α-NaHg, (001) slab, 7.7-Å-thick slab
functional: PBEsol
density of states within about 0.2 eV of the Fermi energy: 0.349 states/eV per atom

NbRh, (001) thin film, ~11 Å thick
functional: PBEsol
density of states within about 0.2 eV of the Fermi energy: 0.815 states/eV per atom

Nb₄W₃Mo₄, (110) thin film, thickness: approx. 9 Å, indexing: ordered cell, substitution: Co for outermost W
functional: PBEsol
density of states within about 0.2 eV of the Fermi energy: 0.941 states/eV per atom
spin polarization near E_F: -10.05 %
maximum atom-resolved spin moment: 0.755 μB

tetragonal Ta₃In in P4/mmm, (110) slab, 12.1-Å-thick slab
functional: r2SCAN+D3(BJ)
density of states within about 0.2 eV of the Fermi energy: 0.662 states/eV per atom